Ge2BiSbS5 (space group Cm); DFT (PBEsol) (remark: doubtful: the gap is so narrow that the bands may be inverted); mean electron mass: 0.16 electron masses